Formula	Symmetry	Case	Functional	Remark	Isotropic hyperfine constant a(²⁹Si) [MHz]	Silicon-29 dipolar hyperfine coupling constant (A∥ − A_iso)/2 [MHz]
sinoite (disilicon dinitride oxide)	-	point defect Mn_Si, charge -2, spin 5/2, about C1 symmetry, nucleus: Si with 1 O at 1.64 Å and 3 N at 1.65 to 1.75 Å, 3.07 Å from the atom with the most spin	DD-PBE0 on HSE06 geometries	the isotropic part lacks core polarization	-2.99	-0.51
Si (elemental silicon)	-	(Sb_Si–Au_Si) defect complex, charge 0, spin 1, about C3v symmetry, nucleus: Si with 3 Si at 2.33 to 2.35 Å and 1 Sb at 2.53 Å, 4.17 Å from the atom with the most spin, mean of 3 alike	DD-PBE0 on HSE06 geometries	the ground state is unsure; the isotropic part lacks core polarization	-1.83	-1.18
4H-carborundum	P6_3mc	(Ga_Si–Cl_C) defect complex, 4H polytype, charge +1, spin 1/2, on the hexagonal site of C and the hexagonal site of Si, about Cs symmetry, nucleus: Si with 4 C at 1.89 to 1.91 Å and 1 Si at 2.63 Å, 2.63 Å from the atom with the most spin	r2SCAN on HSE06 geometries	the isotropic part lacks core polarization	7.33	-1.18
low quartz (silicon(IV) oxide)	-	(Zr_Si–Zr_Si) defect complex, charge +1, spin 1/2, about C1 symmetry, nucleus: Si with 4 O at 1.61 Å, 4.24 Å from the atom with the most spin	DD-PBE0 on HSE06 geometries	the isotropic part lacks core polarization	-0.69	-0.23
beta-trisilicon tetranitride	P6_3/m	(Mg_Si–Hf_Si) defect complex, charge -1, spin 1/2, about Cs symmetry, nucleus: Si with 4 N at 1.69 to 1.72 Å, 1.69 Å from the atom with the most spin	HSE06 hybrid DFT	the isotropic part lacks core polarization	28.3	0.54
HfSiO4	I41/amd	F on O's site next to a vacancy of O, charge -2, spin 1/2, about Cs symmetry, nucleus: Si with 4 O at 1.64 to 1.70 Å, 2.74 Å from the atom with the most spin	r2SCAN on HSE06 geometries	the isotropic part lacks core polarization	6.84	0.66
Ge (germanium)	-	(Si_Ge–N_Ge) defect complex, at the measured lattice, charge 0, spin 1/2, about Cs symmetry, nucleus: Si with 1 N at 1.80 Å and 3 Ge at 2.42 to 2.50 Å, part of the defect, 3.8 Å from the atom with the most spin	DD-PBE0 on HSE06 geometries	the isotropic part lacks core polarization	-0.76	-1.01
zinc-blende Si0.5Ge0.5	-	point defect Ni_Si, an ordered alloy, charge +1, spin 1/2, about C3v symmetry, nucleus: Si with 4 Ge at 2.40 Å, 7.86 Å from the atom with the most spin, mean of 3 alike	HSE06 hybrid DFT	sensitive to the k-mesh; rough, as it's sensitive to the k-mesh; the isotropic part lacks core polarization	-3.20	-1.00
monoclinic hafnium dioxide	-	(Si_Hf–Ca_Hf) defect complex, charge -1, spin 1/2, about C1 symmetry, nucleus: Si with 5 O at 1.67 to 1.84 Å, part of the defect, 1.73 Å from the atom with the most spin	PBEsol on HSE06 geometries	this charge is never the stable one; the isotropic part lacks core polarization	17.5	-0.45